Computed values

mBEEF gives a neutral nickel vacancy in LaScNiS<sub>3</sub> (#11) (24-atom supercell, elemental reference states) (remark: doubtful: it includes the strain energy of another functional's geometry) a defect formation enthalpy ΔH<sub>f</sub> of -0.38 eV.
MACE-MPA-0 (machine-learned potential) predicts that a neutral tin vacancy (site 2 of 3) in Ca<sub>2</sub>RhIr<sub>3</sub>Sn<sub>4</sub> (#115) (30-atom supercell, elemental reference states) has a defect formation enthalpy ΔH<sub>f</sub> of 2.09 eV.
DFT-LDA gives a neutral tellurium vacancy (site 1 of 6) in Cd<sub>4</sub>Hg<sub>3</sub>SeTe<sub>6</sub> (#1) (28-atom supercell, elemental reference states) (remark: doubtful: it includes the strain energy of another functional's geometry) a defect formation enthalpy ΔH<sub>f</sub> of 3.05 eV.
r²SCAN+D3(BJ) gives a neutral In vacancy (site 6 of 8) in In8Te4Se3S (Pm) (32-atom cell, from the pure elements) a defect formation enthalpy ΔH<sub>f</sub> of 3.23 eV.
r²SCAN+rVV10 predicts that a neutral oxygen vacancy (site 3 of 4) in Cs<sub>2</sub>V<sub>5</sub>O<sub>13</sub> (#107) (40-atom supercell, elemental reference states) (remark: doubtful: it includes the strain energy of another functional's geometry) has a defect formation enthalpy ΔH<sub>f</sub> of 4.19 eV.
DFT-LDA predicts that neutral yttrium on the gallium site in YAu<sub>2</sub>Ga<sub>2</sub> (#139) (25-atom supercell, elemental reference states) (remark: doubtful: it includes the strain energy of another functional's geometry) has a defect formation enthalpy ΔH<sub>f</sub> of -0.25 eV.
DFT (r2SCAN) predicts that a neutral Ta-on-V antisite (site 3 of 4) in HfTa3V8 (P3m1) (36-atom cell, from the pure elements) has a defect formation enthalpy ΔH<sub>f</sub> of 0.36 eV.
hybrid DFT (HSE06) predicts that a neutral Zn vacancy in ZrPd6Zn (P4/mmm) (32-atom cell, from the pure elements) (remark: doubtful: it includes the strain energy of another functional's geometry) has a defect formation enthalpy ΔH<sub>f</sub> of 2.86 eV.
r²SCAN+D3(BJ) gives a neutral Si-on-Pt antisite (5-fold site) in Sc2Pt3CuSi4 (P-4m2) (40-atom cell, from the pure elements) (remark: doubtful: it includes the strain energy of another functional's geometry) a defect formation enthalpy ΔH<sub>f</sub> of 2.30 eV.
optPBE-vdW predicts that a neutral indium vacancy (site 3 of 5) in In<sub>5</sub>SnSb<sub>3</sub>Te (#1) (30-atom supercell, elemental reference states) (remark: doubtful: it includes the strain energy of another functional's geometry) has a defect formation enthalpy ΔH<sub>f</sub> of 1.00 eV.
DFT (r2SCAN) gives a neutral cadmium vacancy (next to 2 Se and 2 Te) in PbCd<sub>3</sub>Se<sub>3</sub>Te (#25) (32-atom supercell, elemental reference states) a defect formation enthalpy ΔH<sub>f</sub> of 2.44 eV.
DFT (PBEsol) gives a neutral Pt vacancy in RbKPtTe2 (Imm2) (40-atom cell, from the pure elements) a defect formation enthalpy ΔH<sub>f</sub> of 2.02 eV.